Calculated properties

When LuSe2 [C2/m] is calculated with HSE03, the computed VBM–CBM gap is 1.4 eV.